PET-MAD-S 1.6+D3(BJ) (machine-learned potential) run on Sb2SSeTe (R3m, no. 160) finished: heat of formation = -0.26 eV atom⁻¹
HSE06 run on ScSb3Se2Te4, two-dimensional (2D) nanosheet, +4.8% in-plane uniaxial strain perpendicular to the shortest lattice vector (remark: doubtful) finished: electron affinity = 4.12 eV
PBE run on La3Ti2N3O4 (I-4m2, no. 119) finished: CBM effective mass = 0.47 m_0
vdW-DF-C09 run on InBNSb (Pmm2, no. 25) finished: volume per atom = 18.3 Å3/atom
HSE03 run on PZT 50/50 (Pmm2, no. 25), (001) biaxial strain, ε = -1% finished: calculated smallest direct gap = 3.385 eV
r2SCAN run on ordered Mg0.75Cd0.25Te (P-43m, no. 215) finished: isotropic Poisson ratio (VRH) = 0.340, longitudinal acoustic velocity (polycrystalline average) = 3.662 km/s, polycrystalline transverse sound velocity = 1.805 km/s, elastic Debye temperature θD = 186.0 K
r2SCAN run on HfTa2C3 (Immm, no. 71), (001) biaxial strain, ε = -0.5% finished: volume per atom = 11.4 Å3/atom
r2SCAN run on cubic trivanadium silicide, +1% (111) biaxial strain, out-of-plane dimension fixed finished: D(E) averaged from about 0.2 eV below to about 0.2 eV above EF = 1.440 states/eV per atom, ΔE vs. the undeformed cell = 3.483 meV per atom, average in-plane stress (σxx + σyy)/2 (tensile > 0) = 4.295 GPa
r2SCAN run on CaCr2PAs (P3m1, no. 156), external pressure of 4 GPa finished: D(E) averaged from about 0.2 eV below to about 0.2 eV above EF = 0.664 states/eV per atom, spin polarization near the Fermi level = -3.47 %, maximum local spin moment = 3.210 μB
PBEsol run on TaIrCoNi (Pmmm) finished: heat of formation = -0.44 eV atom⁻¹
GFN1-xTB (tight binding) run on ordered InP0.8Sb0.2 (R3m, no. 160), (0001) biaxial strain, ε = -1% finished: ΔE vs. the undeformed cell = 1.815 meV per atom, average in-plane stress (σxx + σyy)/2 (tensile > 0) = -1.026 GPa
PBEsol run on ordered Ga0.75Al0.25N (P-43m, no. 215), (001) biaxial strain, ε = -2% (remark: without LO-TO splitting) finished: ω_max(Γ) = 711 1/cm
WC run on TaVN2 (Pmm2, no. 25) finished: calculated energy gap = 0.00 eV
PBE+D2 run on Ge2PBr, two-dimensional (2D) nanosheet, biaxial in-plane strain ε = +2% finished: calculated smallest direct gap = 1.155 eV
r2SCAN run on BaSi6N8 (Imm2), +3.6% shear strain between [001] and [010] finished: mean nearest-neighbour (NN) spacing = 1.784 Å, shortest Si–neighbor distance in the first coordination shell = 1.667 Å, longest Si bond length in the first coordination shell = 1.766 Å
PBE run on Cu2ScAlO4 (P-3m1) finished: heat of formation = -2.14 eV atom⁻¹